Simulation summary

formula, symmetry, system, method, remark, result
Zr3Pt5, P4/mmm, "Hf substituting for Zr (14-fold site), 1 in 12", r2SCAN+rVV10, -, substitutional energy -0.11 eV
TaMo₂SeS₅, Cm, -, OFR2, doubtful: it includes the strain energy of another functional's geometry, ΔE_mix vs. Cm TaMo₂Se₆ and Cm TaMo₂S₆ -1.950 meV atom⁻¹
Sn₆S₂SeTe₃, C2/m, "P_{Te} defect (site 2 of 2), 1 out of 9", HSE06, doubtful: it includes the strain energy of another functional's geometry, substitutional energy 0.68 eV
Zr₃Pd₂Pt₂As₄, Fmm2, -, PBEsol, -, volume 20.1 Å^3/atom
Y₄FeZn₃, P4/mmm, "Mg_{Zn} defect (14-fold site), 1 out of 12", HSEsol, -, electronic DOS in a window of about ±0.4 eV centered on the Fermi energy 0.616 states/eV per atom; spin polarisation in the vicinity of the Fermi level -1.71 %; maximum site-projected spin moment 3.323 μB
Sr₂UNiO₆, Fm3̄m, -, PET-OMat-S (machine-learned potential), -, bulk elastic modulus 117 GPa
YTa₃N₆, P2₁/m, -, MACE-MPA-0 (machine-learned potential), -, bulk elastic modulus 234 GPa
Co2NiCuAl4, P4mm, "Ir substituting for Co (site 2 of 2), 1 in 8", optB88-vdW, -, electronic DOS in a window of about ±0.4 eV centered on the Fermi energy 0.384 states/eV per atom; total magnetic moment per cell 0.002 μB; maximum site-projected spin moment 0.003 μB
(112̄0)-oriented TiMo₂RuN₄ surface, P3̄m1, 4.3 Å thick, PET-MAD-S 1.6 (machine-learned potential), -, surface formation energy 2.49 J/m2
Ge₃SiC₄, Pm, "neutral C_{Ge} defect (1-fold site), 32-atom simulation cell", optB88-vdW, -, electronic DOS in a window of about ±0.4 eV centered on the Fermi energy 0.233 states/eV per atom
SrAg2SbAs, P4/nmm, "(100) surface, 9.2 Å film", HSE06, doubtful: it includes the strain energy of another functional's geometry, surface formation energy 0.61 J/m2
IrRh₆Co₇, P3m1, -, PET-OMat-S (machine-learned potential), -, elastic tensor component C44 85.51 GPa; isotropic Poisson ratio (VRH) 0.266
La₃Y₂ScTe₆, C2/m, -, r2SCAN, -, electronic DOS in a window of about ±0.4 eV centered on the Fermi energy 0.666 states/eV per atom
AuCuSn2, P3m1, "In substituting for Sn (site 4 of 8), 1 in 24", SOGGA, -, electronic DOS in a window of about ±0.4 eV centered on the Fermi energy 0.346 states/eV per atom
Sc3BC3, -, "(110) film, about 12 Å thick (on the ordered crystal's own axes)", HSE06, -, workfunction 3.81 eV
Cr₆InSi, Pm3̄, "neutral V_{Si} defect, 32 atoms per supercell, pure elements as reference", SCAN, doubtful: it includes the strain energy of another functional's geometry, energy of formation 3.91 eV